| compound | space group | system | theory | remark | out-of-plane strain ε$_⊥$ for the (001) orientation [%] |
|---|---|---|---|---|---|
| tetragonal ordered Sc$_{0.75}$Al$_{0.25}$N | No. 139 | -1% (001) biaxial strain | HSE | - | 0.643 |
| Mg2CdZnO4 | P-4m2 | +1% biaxial strain in the (001) plane | r²SCAN | - | -1.583 |
| tetragonal MgTl$_2$SiSe$_4$ | No. 121 | -1% (001) biaxial strain | HSE | - | 0.360 |
| tetragonal gallium aluminum nitride GaAl$_2$N$_3$ | No. 119 | -2% (001) biaxial strain | GGA-PBEsol | - | 2.153 |
| tetragonal BiCuSeO | No. 129 | +0.75% (001) biaxial strain | GGA-PBEsol | - | -0.966 |
| tetragonal cesium calcium iodide Cs$_2$CaI$_4$ | No. 139 | -0.8% (001) biaxial strain | r²SCAN | - | 0.395 |
| tetragonal Cu$_3$Sc$_3$SiSe$_8$ | No. 81 | -1.2% (001) biaxial strain | HSE | - | 1.766 |
| tetragonal silver copper titanium telluride Ag$_2$Cu$_2$TiTe$_4$ | No. 121 | +1.5% (001) biaxial strain | HSE | - | -1.498 |
| tetragonal barium strontium ruthenium oxide Ba$_2$SrRuO$_6$ | No. 87 | -1% (001) biaxial strain | r²SCAN | not the ground state | 0.763 |
| tetragonal SrMg$_2$Bi$_2$ intermetallic | No. 139 | +2% (001) biaxial strain | HSE | - | -0.949 |
| stannite CuMn$_2$InSe$_4$ | - | -1.5% (001) biaxial strain | HSE | - | 1.892 |
| tetragonal lithium nickel phosphide LiNi$_2$P$_2$ | No. 139 | +1.5% (001) biaxial strain | r²SCAN | - | -1.087 |